First-principles data

At the r2SCAN level, tetragonal AgAsS4Zn (I-4, tetragonal) shows a magnetic moment of 0.0 μB/atom.

At the r2SCAN level, TmBe2Ge2 (I4/mmm) shows an enthalpy of formation of -0.3 eV per atom.

According to r2SCAN, Li4BeN2 (R-3m) has an average volume per atom of 9 Å³ per atom.

At the r2SCAN level, tetragonal mercuric bromide (P4_2/mnm, tetragonal) shows a magnetic moment of 0.0 μB/atom.

At the r2SCAN level, rhombohedral C2V3 (R-3m, rhombohedral) shows an enthalpy of formation of -0.6 eV per atom.

According to PBE, Sr2Mn2O5 (Pbam) has a density of 5.31 g cm⁻³, a decomposition energy (negative if stable) of -27 meV per atom and an energy of cohesion of 5.23 eV per atom.

At the PBE level, Nb2GeC MAX phase (P63/mmc) shows a calculated energy gap of 0.0 eV. Measurements on Nb2GeC (P63/mmc) find a band gap of 0 eV (a metal, no gap).

According to r2SCAN, rhombohedral Cd3O14Sb5 (R-3m, rhombohedral) has an enthalpy of formation of -1.5 eV per atom.

According to r2SCAN+U, monoclinic Nb2Ni4O9 (C2/c, monoclinic) has an enthalpy of formation of -2.0 eV per atom.

At the r2SCAN+rVV10 level, BaOs4Sb12 skutterudite shows an enthalpy of formation of -0.2 eV per atom.

At the r2SCAN level, Tl2CdGeTe4 (I-42m) shows a bulk elastic modulus of 23 GPa.

At the r2SCAN level, orthorhombic cobalt tetrafluoride (Cmce, orthorhombic) shows a maximum atomic magnetic moment μ_max of 2.11 μ_B, a magnetisation μ_0M of 0.00 T and an energy by which FM order is favored over the best competing order of -25 meV per magnetic atom.

At the PBE force theorem, mean field level, hexagonal MnTl3Zr5 (P6_3/mcm, hexagonal) (transition: Néel) shows a mean-field T_N from force-theorem exchange parameters of 180 K.

According to r2SCAN+rVV10, Sr3SnSe4 (Cmc21) has an enthalpy of formation of -1.9 eV per atom.

According to r2SCAN, Ni2RhTiO6 (R3) has an average volume per atom of 10 Å³ per atom.

According to GW (G0W0 from HSE06), orthorhombic Cs2H4Mg (Pnma, orthorhombic) (start: HSE06) has a calculated energy gap of 6.7 eV.